DFT results

We ran PET-OMat-S (machine-learned potential) on the (100) surface of BaMgIn3 (I-4m2) (7.2 Å film) and found that its surface energy σ is 0.56 J/m^2.
When TaNbCu3Al3 (P4mm, tetragonal) is calculated with DFT (r2SCAN), the average DOS within approximately ±0.4 eV of the Fermi level is 0.516 states/eV per atom.
We ran DFT (LDA) on a (100) slab of HfCuSi2 (about 7 Å thick, with Ag for the outermost Cu) and found that its average DOS within approximately ±0.2 eV of the Fermi level is 0.558 states/eV per atom.
We ran OFR2 on the (001) facet of AgZn4 (Immm, orthorhombic) (6.8 Å film) and found that its average DOS within approximately ±0.2 eV of the Fermi level is 0.358 states/eV per atom.
When the Ru_Fe defect in CrFePt6 (P4/mmm, tetragonal) (1 in 4) is calculated with MS-B86bl (remark: doubtful), the average DOS within approximately ±0.4 eV of the Fermi level is 1.053 states/eV per atom, the DOS spin polarization near EF is 20.83 %, the total magnetization of the cell is 23.42 μ_B and the highest spin magnetic moment among all atomic sites is 3.468 μ_B.
We ran hybrid DFT (HSE06) on Sr4PSe2 (P21/m) and found that its average DOS within approximately ±0.4 eV of the Fermi level is 0.372 states/eV per atom.
When Ca2Al3 (Fdd2, orthorhombic) is calculated with DFT-PBEsol, the average volume per atom is 23.8 Å3/atom.
When the (11-20) facet of CoNi3 (P-6m2, hexagonal) (7.4 Å film) is calculated with DFT (r2SCAN), the work function is 4.27 eV.
When Bi5SbTe4S5 (Cm, monoclinic) is calculated with r²SCAN+D3(BJ), the heat of formation is -0.33 eV per atom.
We ran DFT-PBEsol on a (100) film of IrCuZnGa (about 10 Å thick) and found that its unit cell dimension a is 3.795 Å, its lattice parameter b is 7.300 Å, its mean nearest-neighbour distance is 2.540 Å and its thickness d from the bottommost to the topmost atom is 7.989 Å.
We ran r²SCAN+SOC on Zr3Ti3GaSb2 (P-62m, hexagonal) and found that its average DOS within approximately ±0.4 eV of the Fermi level is 0.514 states/eV per atom.
When the Ag_Zn defect in chalcopyrite ZnSnAs2 (I-42d, tetragonal) (1 in 8) is calculated with hybrid DFT (HSE06) (remark: doubtful: it includes the strain energy of another functional's geometry), the ΔE_sub is 1.63 eV.